- amorphous N$_{57.14}$Si$_{42.86}$, nickel dopant on a silicon site, ⟨…⟩ over sites: HSE (remark: this method failed its lab check in oxides; a learned potential made the glass; only 1 of 6 sites gave a value) defect U_eff, charge state -1 1.57 eV
- W2MoTe4Se2 [P3m1]: r2SCAN+rVV10 and r2SCAN hole-polaron mass m$_{pol}$ 0.76 m_e
- monoclinic SrIrZn$_3$ [C2/m, monoclinic], 193Ir Mössbauer spectrum: r²SCAN quadrupole splitting ΔE$_Q$ of Ir -1.01 mm/s, EFG V$_{zz}$ (Ir) -6.27 ×10²¹ V/m², Ir quadrupolar asymmetry parameter η$_Q$ 0.55
- NbW2Fe9 [R-3m]: r2SCAN+SOC μ$_{orb}$ of W (spins ∥ c) 0.049 μB, Nb orbital magnetic moment (spin quantization axis along a) -0.032 μB, W orbital magnetic moment (spin quantization axis along a) 0.058 μB
- triclinic Ti$_2$O(PO$_4$)$_2$ [P-1, triclinic], aluminum dopant on a titanium site, 2i site at (0.14, 0.38, 0.31): DD-RSH-CAM (remark: further charges may be stable) (+/0) donor level above the valence band 2.34 eV, (+/0) donor level below the conduction band 5.15 eV
- cubic Ba$_2$BiAlO$_6$ [Fm-3m, cubic], holes: HSE06+SOC peak relaxation-time-normalized power factor at 300 K 32 ×10¹⁰ W/(m K² s), peak relaxation-time-normalized power factor at 600 K 56 ×10¹⁰ W/(m K² s), peak relaxation-time-normalized power factor at 900 K 69 ×10¹⁰ W/(m K² s)
- monoclinic Y$_2$IrGe [P2$_1$/m, monoclinic]: r²SCAN EFG V$_{zz}$ (Ir) 36.3 ×10²¹ V/m², Ir quadrupolar asymmetry parameter η$_Q$ 0.51, magnitude of C$_Q$(Ir) 715 MHz, highest nuclear quadrupole resonance frequency of iridium 373 MHz, Ge quadrupolar asymmetry parameter η$_Q$ 0.36
- monoclinic Sc$_4$Ir$_2$In$_5$ [P2/m, monoclinic]: r²SCAN EFG V$_{zz}$ (Ir) 23.3 ×10²¹ V/m², Ir quadrupolar asymmetry parameter η$_Q$ 0.12, magnitude of C$_Q$(Ir) 460 MHz, highest nuclear quadrupole resonance frequency of iridium 231 MHz
- tetragonal MnFeNi$_{14}$ [P4/mmm, tetragonal]: r2SCAN+SOC μ$_{orb}$ of Mn (spins ∥ c) 0.014 μB, μ$_{orb}$ of Fe (spins ∥ c) 0.050 μB, Mn orbital magnetic moment (spin quantization axis along a) 0.016 μB, Fe orbital magnetic moment (spin quantization axis along a) 0.052 μB
- triclinic Ba$_3$InN [P-1, triclinic]: r2SCAN+rVV10 ΔE$_{hull}$ 64 meV/atom, DOS at the Fermi level 0.33 per eV per atom, bare electronic specific heat coefficient γ 3.85 mJ/(mol K²)
- Sr6TaO8 [Fm-3m]: r²SCAN ΔE$_{hull}$ 61 meV/atom, cohesive energy (E$_{coh}$) 5.76 eV per atom, energy of formation including the spin-orbit interaction -2.997 eV per atom
- orthorhombic MgCaBaSb2 [No. 36]: HSE06+SOC intrinsic S at 300 K -26 μV K⁻¹, intrinsic S at 600 K -55 μV K⁻¹